{"compound": "Rb2AcYTe3S", "space_group": "Pm", "method": "r²SCAN", "average bond length from Te to its 6 closest atoms [Å]": 3.422, "average bond length from S to its 6 closest atoms [Å]": 3.359}
{"compound": "Y6Sb3TeSe2", "space_group": "C2/m", "method": "r²SCAN", "average bond length from Te to its 6 closest atoms [Å]": 3.111, "average bond length from Se to its 6 closest atoms [Å]": 2.993}
{"compound": "SbTeSe4", "space_group": "P2/m", "method": "r²SCAN", "average bond length from Te to its 6 closest atoms [Å]": 2.959, "average bond length from Se to its 6 closest atoms [Å]": 3.083}
{"compound": "Li2YSbTe4", "space_group": "P2/m", "method": "r²SCAN", "average bond length from Te to its 6 closest atoms [Å]": 3.070}
{"compound": "Na2LaBiTe2S2", "space_group": "P2/m", "method": "r²SCAN", "average bond length from Te to its 6 closest atoms [Å]": 3.107, "average bond length from S to its 6 closest atoms [Å]": 3.120}
{"compound": "MgPb2SnTe3S", "space_group": "Pm", "method": "r²SCAN", "average bond length from Te to its 6 closest atoms [Å]": 3.245, "average bond length from S to its 6 closest atoms [Å]": 3.012}
{"compound": "SrCa2PbTe2Se2", "space_group": "P2/m", "method": "r²SCAN", "average bond length from Te to its 6 closest atoms [Å]": 3.161, "average bond length from Se to its 6 closest atoms [Å]": 3.161}
{"compound": "SbTe5", "space_group": "P2/m", "method": "r²SCAN", "average bond length from Te to its 6 closest atoms [Å]": 3.268}